DFT results

Q: What does r²SCAN give for intermetallic Ta$_{5}$VMo$_{4}$ in P4/mmm?
A: The V-site V$_{zz}$ is -0.11 ×10²¹ V/m², the EFG asymmetry (V) is 0.00, the size of the V NMR quadrupolar coupling C$_{Q}$ is 0.139 MHz and the highest V NQR frequency is 0.030 MHz.

Task: estimate the r²SCAN result for CaScPt2Ga4 in Amm2.
Answer: Ca-site V$_{zz}$ -2.64 ×10²¹ V/m², EFG asymmetry (Ca) 0.99, size of the Ca NMR quadrupolar coupling C$_{Q}$ 2.61 MHz, highest Ca NQR frequency 0.500 MHz, Sc-site V$_{zz}$ 3.09 ×10²¹ V/m² and EFG asymmetry (Sc) 0.94

Q: What does r²SCAN give for La2Sc2Ge2C in I4/mmm?
A: The La-site V$_{zz}$ is -8.18 ×10²¹ V/m², the EFG asymmetry (La) is 0.00, the size of the La NMR quadrupolar coupling C$_{Q}$ is 40.8 MHz, the highest La NQR frequency is 8.74 MHz, the Sc-site V$_{zz}$ is -10.5 ×10²¹ V/m² and the EFG asymmetry (Sc) is 0.00.

Q: What does r2SCAN+U give for FeInAlF6 in C2?
A: The Al-site V$_{zz}$ is 0.27 ×10²¹ V/m², the EFG asymmetry (Al) is 0.18, the size of the Al NMR quadrupolar coupling C$_{Q}$ is 0.948 MHz and the highest Al NQR frequency is 0.283 MHz.